{"compound": "Gd₂GeI₂", "space_group": "P-3m1, #164", "method": "r2SCAN+rVV10", "theoretical smallest direct gap [eV]": 0.36, "theoretical band gap in the presence of spin-orbit coupling [eV]": 0.28}
{"compound": "NiRh4Zn3", "space_group": "Pmmm", "method": "r2SCAN", "V/N [A^3/atom]": 13.1}
{"compound": "HfInBa₂O₆", "space_group": "Fm-3m, #225", "method": "r2SCAN", "ε_2 at 0.5 eV excluding the intraband (Drude) term": 5.7, "ε_2 at 0.75 eV excluding the intraband (Drude) term": 1.8, "ε_2 at 1 eV excluding the intraband (Drude) term": 1.2, "ε_2 at 1.25 eV excluding the intraband (Drude) term": 1.2, "ε_2 at 1.5 eV excluding the intraband (Drude) term": 0.63, "ε_2 at 2 eV excluding the intraband (Drude) term": 0.23}
{"compound": "HfTiMoAl", "space_group": "P4mm", "method": "r2SCAN", "magnitude of the Ti quadrupole coupling constant [MHz]": 4.11, "max. NQR freq. (Ti) [MHz]": 0.881, "V_zz at the Mo nucleus [×10²¹ V/m²]": 7.54, "asymmetry parameter η of the Mo EFG tensor": 0.00, "magnitude of the Mo quadrupole coupling constant [MHz]": 4.01, "max. NQR freq. (Mo) [MHz]": 1.20}
{"compound": "Rh₂YSi", "space_group": "P6₃/mmc, #194", "method": "r2SCAN", "intensity reflection coefficient at 450 nm [%]": 55, "intensity reflection coefficient at 550 nm [%]": 59, "intensity reflection coefficient at 633 nm [%]": 61, "intensity reflection coefficient at 650 nm [%]": 61}
{"compound": "InAuNi₂", "space_group": "P4/mmm, #123", "method": "r2SCAN", "lightness (L*)": 79, "colour parameter a*": 0.00, "CIE 1976 b* coordinate": 6, "chroma (C*_ab)": 6}
{"compound": "Pd₈MgCa₃", "space_group": "R3m, #160", "method": "r2SCAN", "V_zz at the Mg nucleus [×10²¹ V/m²]": -0.13, "asymmetry parameter η of the Mg EFG tensor": 0.00, "magnitude of the Mg quadrupole coupling constant [MHz]": 0.616, "max. NQR freq. (Mg) [MHz]": 0.185}
{"compound": "In₄Rh₂Zr₅", "space_group": "Pbam, #55", "method": "r2SCAN", "Zr 4d partial density of states at the Fermi level per eV per Zr atom": 0.36, "Rh 4d partial density of states at the Fermi level per eV per Rh atom": 0.20, "In 5s partial density of states at the Fermi level per eV per In atom": 0.015, "In 5p partial density of states at the Fermi level per eV per In atom": 0.12}